We ran DFT-r2SCAN on a (010) slab of K2SiO3 (potassium metasilicate) (space group Cmce) and found that its IP is 3.90 eV.

We ran DFT-r2SCAN on a (11-20) slab of Cs2NaGdHF5 (space group P3m1) and found that its IP is 5.11 eV.

When the (0001) surface of Be2(BO3)F (space group R-3c) is calculated with DFT-r2SCAN, the IP is 9.01 eV.

We ran DFT-r2SCAN on the (001) surface of NaLuSiO4 (space group Pnma) and found that its IP is 5.77 eV.

We ran r²SCAN+rVV10 on the (100) surface of Cu2ZnSiS4 (space group P21/m) and found that its IP is 5.10 eV.

When a (110) slab of Na2HgCd2Te4 (space group C2/c) is calculated with DFT-r2SCAN, the IP is 5.48 eV.

We ran DFT-r2SCAN on a (110) slab of SrSnTe2 (space group P4/mmm) and found that its IP is 4.11 eV.

We ran DFT-r2SCAN on a (111) slab of La5Al3Ti3O18 (space group C2/m) and found that its IP is 5.75 eV.